Simulation summary

cubic antiperovskite La3AlN / linear response in r2SCAN / electron-phonon coupling constant λ (r2SCAN): 0.37